Calculations on Lu on Hf's site in HfO2 [Pca21] (net spin 1 μB at charge 0 and 0 μB at charge -1) with DD-r2SCAN + one-dimensional multiphonon theory with HSE06 coupling (remark: the same atoms are lower as another defect; from an extrapolated curve; near or past the s-wave limit, so it only shows fast capture; such values missed their lab check badly, and real capture can be far faster) yield a hole capture cross section by direct multiphonon emission at room temperature for the defect in charge state -1 of 4.5e-13 cm².

With r2SCAN + one-dimensional multiphonon theory with HSE06 coupling, we obtain for the boron–vacancy complex (B_Ga–V_Ga) in wurtzite GaN [P63mc, #186] (net magnetization 3 μB (q = 0), 2 μB (q = -1), metastable geometry for q = -1) (remark: the spin is unsure; other routes probably dominate; such values missed their lab check badly, and real capture can be far faster) a hole capture cross section by direct multiphonon emission at room temperature for the defect in charge state -1 of 2.3e-16 cm².

With DD-r2SCAN + one-dimensional multiphonon theory with HSE06 coupling, we obtain for a germanium atom occupying a nitrogen lattice site in β-Si3N4 (N sublattice position coordinated by 3 Si atoms, mean separation 1.74 Å, total spin magnetization 1 μB (charge state -2), 0 μB (charge state -3)) (remark: it has rearranged away from the named sites; one charge is never the lowest (negative U); the repulsion is overstated; such values missed their lab check badly, and real capture can be far faster) an electron capture cross section by direct multiphonon emission at room temperature for the defect in charge state -2 of 1.5e-19 cm².

Calculations on a titanium interstitial defect in 4H-SiC (spin state with total moment 2 μB for defect charge +2 and 3 μB for defect charge +1) with r2SCAN + one-dimensional multiphonon theory with HSE06 coupling (remark: from an extrapolated curve; other routes probably dominate; depends on where the coupling is taken; such values missed their lab check badly, and real capture can be far faster) yield an electron capture cross section by direct multiphonon emission at room temperature for the defect in charge state +2 of 2.9e-19 cm².